Computed values

1. Al4Ni4CoTi (Cm): DFT (PBEsol) bulk elastic modulus 178 GPa
2. Ni2PtRu3 (Pmma), (100)-oriented surface, film 7.4 angstroms in thickness: r2SCAN meta-GGA workfunction 5.10 eV
3. CuRb4Si2O7 (P-1), neutral oxygen-site vacancy (site 3 of 4), 28-atom host supercell: optPBE-vdW calculated energy separation between the highest filled and lowest empty states 0.220 eV
4. Hg8Zn4Se6TeS5 (Cm): DFT (PBEsol) ΔEf -0.31 eV per atom
5. GaCuZr (P-6m2), neutral interstitial copper, vs. pure elements, 36 atoms/cell: HSE06 hybrid DFT (remark: doubtful: it includes the strain energy of another functional's geometry) energy of formation 0.83 eV
6. ordered PtS0.5Se1.5, 2D sheet: mTASK IP 6.01 eV
7. Na3NbS2Se2 (Fmm2), neutral Nb-on-Na antisite (14-fold site), 32-atom cell: r2SCAN+rVV10 net magnetic moment of the simulation cell (spin only) 2 μ_B, largest local magnetic moment (spin contribution) 0.966 μ_B
8. Al6BP7 (R3m), neutral aluminum-site vacancy (site 6 of 6), vs. pure elements, 56 atoms/cell: HSE06 hybrid DFT (remark: doubtful: it includes the strain energy of another functional's geometry) energy of formation 5.27 eV